Calculated properties

N12 gives LiHF2 (lithium bifluoride) (R-3m, no. 166) a shear modulus (Hill average) of 22.20 GPa, a Young's modulus (Hill average) of 58.74 GPa and a Poisson's ratio (Hill average) of 0.323.
PET-OMAD-S+D3(BJ) (machine-learned potential) predicts that Cl1 H2 La1 (R-3m, no. 166) has a shear modulus (Hill average) of 20.70 GPa, a Young's modulus (Hill average) of 54.19 GPa, an elastic constant C11 of 144.1 GPa, an elastic constant C12 of 87.80 GPa, an elastic constant C13 of 12.43 GPa and an elastic constant C33 of 38.55 GPa.
rVV10 gives C2 Hg1 N2 Se2 (P21/c, no. 14) a shear modulus (Hill average) of 6.06 GPa, a Young's modulus (Hill average) of 16.25 GPa and a Poisson's ratio (Hill average) of 0.340.
SevenNet-0+D3(BJ) (machine-learned potential) predicts that C22H15I2O6P (P1, no. 1) has a shear modulus (Hill average) of 6.40 GPa, a Young's modulus (Hill average) of 16.59 GPa and a Poisson's ratio (Hill average) of 0.295.
MACE-MPA-0 (machine-learned potential) predicts that Ni1 Rh2 Ru7 (P3m1, no. 156) has a shear modulus (Hill average) of 171.6 GPa, a Young's modulus (Hill average) of 434.4 GPa, an elastic constant C11 of 596.1 GPa, an elastic constant C12 of 194.9 GPa, an elastic constant C13 of 173.0 GPa and an elastic constant C33 of 520.7 GPa.
PET-OMAD-S (machine-learned potential) predicts that Ca2MgTl4Al2 (P-1) (P-1 order with 67% unlike pairs) has a shear modulus (Hill average) of 15.98 GPa, a Young's modulus (Hill average) of 42.31 GPa, a highest zone-centre vibration of the computed cell of 241.1 cm⁻¹, an energy relative to the C2/m order of 19.22 meV/atom, a Poisson's ratio (Hill average) of 0.324 and a longitudinal speed of sound in a polycrystal of 2.892 km/s.
MACE-MPA-0 (machine-learned potential) gives Au3 Co2 Ti3 (P-62m, no. 189) a shear modulus (Hill average) of 53.93 GPa, a Young's modulus (Hill average) of 144.8 GPa, an elastic constant C11 of 254.7 GPa, an elastic constant C12 of 130.2 GPa, an elastic constant C13 of 112.3 GPa and an elastic constant C33 of 186.3 GPa.
PET-OMat-S (machine-learned potential) gives ZnSnBi2 (P4/mmm) a shear modulus (Hill average) of 5.64 GPa, a Young's modulus (Hill average) of 16.26 GPa, an elastic constant C11 of 50.92 GPa, an elastic constant C12 of 44.30 GPa, an elastic constant C13 of 38.94 GPa and an elastic constant C33 of 75.15 GPa.
PET-OMat-S (machine-learned potential) predicts that NbW2Re4 (I4mm) has a shear modulus (Hill average) of 111.8 GPa, a Young's modulus (Hill average) of 297.0 GPa, an elastic constant C11 of 415.1 GPa, an elastic constant C12 of 225.1 GPa, an elastic constant C13 of 231.1 GPa and an elastic constant C33 of 388.5 GPa.
MACE-MPA-0 (machine-learned potential) gives La1 N1 Ni2 Si2 (P4/mmm, no. 123) a shear modulus (Hill average) of 62.77 GPa, a Young's modulus (Hill average) of 164.8 GPa, an elastic constant C11 of 182.1 GPa, an elastic constant C12 of 138.6 GPa, an elastic constant C13 of 103.6 GPa and an elastic constant C33 of 269.8 GPa.
EAM (force field) gives Co1 Pd1 Ti2 (P4/mmm, no. 123) a shear modulus (Hill average) of 36.48 GPa, a Young's modulus (Hill average) of 100.4 GPa, an elastic constant C11 of 176.8 GPa, an elastic constant C12 of 91.90 GPa, an elastic constant C13 of 134.9 GPa and an elastic constant C33 of 156.5 GPa.
MACE-MPA-0 (machine-learned potential) gives MgScTa (I4mm) (on the lattice of MgScZr) a shear modulus (Hill average) of 24.38 GPa, a Young's modulus (Hill average) of 61.98 GPa, an elastic constant C11 of 90.96 GPa, an elastic constant C12 of 18.97 GPa, an elastic constant C13 of 39.24 GPa and an elastic constant C33 of 45.05 GPa.